La2ScGaO6 (Fm-3m), at 10 GPa
functional: vdW-DF-C09
calculated band gap: 3.1 eV

Li5Cl4Br (Immm, orthorhombic), under biaxial strain of +2.4% in the (010) plane, other dimensions fixed
functional: HSE06@PBE
calculated smallest direct gap: 6.626 eV

NaAg2SbTe4 (I-42m, tetragonal)
functional: PBEsol
average volume per atom: 34 A^3/atom

CdPbSSe (R3m, rhombohedral), (0001) in-plane biaxial strain of +1.6%
functional: PBEsol
a: 4.132 Å
c-axis length: 19.53 Å
crystal density: 7.427 g/cm3
avg. NN distance r_NN: 2.825 Å
shortest center-to-vertex distance in the Se coordination polyhedron: 2.842 Å
longest Se–neighbour distance in the first coordination sphere: 3.017 Å